First-principles data

Formula & Symmetry & Theory & Sc-3d N(E$_{F}$) per eV per Sc atom & Zr-4d N(E$_{F}$) per eV per Zr atom \\
\hline
ScMg$_{2}$Zr & P4/mmm, no. 123 & DFT (r2SCAN) & 1.20 & 1.36 \\